Compound, Symmetry, System, Method, Remark, Result, observed
β-tin, I4_1/amd, +2% biaxial strain in the (001) plane, DFT-PBEsol, -, 300 K lattice-scattering resistivity in the basal plane 9.604 μΩ cm; phonon-limited electrical resistivity ρc at 300 K 13.44 μΩ cm; EPC constant λ 0.812; electron mean free path at 300 K 8.286 nm, "unstrained Sn (I41/amd): electron–phonon coupling constant 0.6 (by McMillan's formula); unstrained Sn (tetragonal, I41/amd): resistivity 9.9 μΩ cm (single crystal, in the basal plane, 293 K), resistivity 13.3 μΩ cm (along c, 298 K)"
Pt3Cu, P-6m2, on the lattice of Ru3Cu, DFT-PBEsol, -, 300 K lattice-scattering resistivity in the basal plane 7.709 μΩ cm; phonon-limited electrical resistivity ρc at 300 K 13.64 μΩ cm; EPC constant λ 0.365; electron mean free path at 300 K 7.530 nm, -
ordered Hf0.5Ti0.5N, P4/mmm, 1 + 1 superlattice, DFT-PBEsol, doubtful, 300 K lattice-scattering resistivity in the basal plane 20.13 μΩ cm; phonon-limited electrical resistivity ρc at 300 K 17.11 μΩ cm; EPC constant λ 0.872, -
molybdenum phosphide (MoP), P-6m2, -0.8% uniaxial strain along [0001], DFT-PBEsol, -, 300 K lattice-scattering resistivity in the basal plane 11.34 μΩ cm; phonon-limited electrical resistivity ρc at 300 K 8.172 μΩ cm; EPC constant λ 0.262; electron mean free path at 300 K 11.31 nm, -